Calculated properties

ZrScTe3 (C2/m, #12) was studied in r2SCAN+rVV10, where its abs(CQ) for Zr equals 8.32 MHz and its highest NQR transition frequency for Zr equals 2.32 MHz.
C13H15CuN3O6S (P-1, #2) was studied in r2SCAN+rVV10, where its abs(CQ) for S equals 2.05 MHz and its highest NQR transition frequency for S equals 1.13 MHz.
Within DFT-r2SCAN, Bi2Pt7CaP2 (I4/mmm, #139) is found to have an abs(CQ) for Bi of 239 MHz, a highest NQR transition frequency for Bi of 39.9 MHz, a P-site Vzz of -2.65 ×10²¹ V/m² and a phosphorus electric field gradient (EFG) asymmetry parameter of 0.00.
Bi4Ca2Sb (I4/mmm, #139) was studied in r2SCAN+rVV10, where its abs(CQ) for Bi equals 701 MHz, its highest NQR transition frequency for Bi equals 108 MHz, its Sb-site Vzz equals 15.3 ×10²¹ V/m², its antimony electric field gradient (EFG) asymmetry parameter equals 0.00, its abs(CQ) for Sb equals 201 MHz and its highest NQR transition frequency for Sb equals 60.4 MHz.
Within DFT-r2SCAN, UBa2Na2O2S4 (P-1, #2) is found to have an abs(CQ) for O of 0.668 MHz and a highest NQR transition frequency for O of 0.182 MHz.
CaBa2H6 (P-3m1, #164) was studied in DFT-r2SCAN, where its abs(CQ) for Ca equals 2.80 MHz, its highest NQR transition frequency for Ca equals 0.601 MHz, its H-site Vzz equals 0.25 ×10²¹ V/m², its hydrogen electric field gradient (EFG) asymmetry parameter equals 0.23, its abs(CQ) for H equals 0.017 MHz and its highest NQR transition frequency for H equals 0.014 MHz.
Within r2SCAN+U, Mo2TiSr3O9 (C2, #5) is found to have an abs(CQ) for Mo of 4.23 MHz and a highest NQR transition frequency for Mo of 1.25 MHz.
Within DFT-r2SCAN, TaYbEu2O6 (C2/m, #12) is found to have an abs(CQ) for Ta of 373 MHz and a highest NQR transition frequency for Ta of 77.6 MHz.
Within r2SCAN+U, PtCuSr2O6 (P21/c, #14) is found to have an abs(CQ) for Cu of 96.0 MHz and a highest NQR transition frequency for Cu of 48.1 MHz.
Within DFT-r2SCAN, BaLiCsF4 (Cmcm, #63) is found to have an abs(CQ) for Li of 0.075 MHz, a highest NQR transition frequency for Li of 0.040 MHz, a Ba-site Vzz of -9.92 ×10²¹ V/m², a barium electric field gradient (EFG) asymmetry parameter of 0.63, an abs(CQ) for Ba of 56.6 MHz and a highest NQR transition frequency for Ba of 30.1 MHz.
Within DFT-r2SCAN, Zn3Ir2Sc3 (P-62m, #189) is found to have an abs(CQ) for Zn of 20.2 MHz and a highest NQR transition frequency for Zn of 5.95 MHz.
Within DFT-r2SCAN, AgMgBa (P-62m, #189) is found to have an abs(CQ) for Mg of 3.14 MHz and a highest NQR transition frequency for Mg of 0.844 MHz.